First-principles data

TASK gives KNa₂Cu₃P₂ in R-3m, #166 a calculated smallest direct gap of 0.949 eV. DFT-HSE06 gives ScGa₄N₅ in I-4m2, #119 (on the lattice of ScAl4N5) a calculated smallest direct gap of 3.692 eV. SCAN0 gives HgZnSe2 in Pmc21 a calculated band gap of 1.77 eV. rVV10 gives Ge₃S₂Se₄ in P-3m1, #164 a formation energy of -0.13 eV/atom. PET-MAD-S 1.6 (machine-learned potential) gives Ba₂PdGe in Amm2, #38 a shear modulus (Hill average) of 12.92 GPa, a Young's modulus (Hill average) of 34.69 GPa, a Poisson's ratio (Hill average) of 0.342, a longitudinal speed of sound in a polycrystal of 3.029 km/s, a transverse speed of sound in a polycrystal of 1.484 km/s and an elastic Debye temperature of 156.1 K. DFT-PBEsol predicts that TiTaNbAl9 in Fmm2 has a density of states within about 0.4 eV of the Fermi level of 0.276 states/eV per atom, a shear modulus (Hill average) of 104.3 GPa, a Young's modulus (Hill average) of 246.2 GPa, a Poisson's ratio (Hill average) of 0.180, a longitudinal speed of sound in a polycrystal of 7.307 km/s and a transverse speed of sound in a polycrystal of 4.566 km/s. DFT (LDA) predicts that Hf2TiFe6Sn3 in Immm has a calculated band gap of 0.00 eV. DFT-PBEsol gives Sc₂AlN₃ in Pmmn, #59 a bulk modulus of 225 GPa.